r2SCAN + Landauer transport run on Mo solute at the (11-21)[1-100] STGB in hcp Ru, dopant on Ru site, 4.77 dopant atoms/nm² (remark: this method missed its lab check on pure metals' clean boundaries; may not be converged) finished: added area-specific resistance vs. the undoped boundary = 0.087 fΩ m², ASR (area-specific resistance) = 0.483 fΩ m², average probability of electron reflection = 43.1 %, area-normalised Landauer conductance, G/A = 0.8936 ×10¹⁵ S/m²
r2SCAN+rVV10 run on otherwise adsorbate-free InAs(110) surface, reaction H2(g) + Cl* → H* + HCl(g) (exchange with a surface group; the molecule's H atom bonds to the surface group's Cl atom, and the rest of the molecule stays on the surface) at a surface In atom, neighbouring As atom carrying H, lateral cell area 1.57 nm² finished: zero-point vibrational energy (ZPVE) correction to the barrier height, measured from the adsorbed state = 0.00 eV, ZPE contribution to the saddle-point energy relative to the separated reactants = 0.06 eV, ZPE contribution to the adsorption energy of the precursor state before reaction = 0.07 eV, ZPE contribution to the overall reaction energy, with reactants and products both at infinite separation = 0.04 eV